Simulation summary

harmonic phonons in HSE06 (as a correction to r2SCAN's) gives rhombohedral Ag2ZrTeO6 (R-3) a root-mean-square displacement of Zr along one axis at 298 K by HSE06 of 0.058 Å and a mean frequency of Zr's vibrations by HSE06 of 212 cm⁻¹.
harmonic phonons in HSE06 (as a correction to r2SCAN's) gives triclinic HfZrO4 (hafnium zirconate) (P-1) a root-mean-square displacement of Zr along one axis at 298 K by HSE06 of 0.053 Å and a mean frequency of Zr's vibrations by HSE06 of 240 cm⁻¹.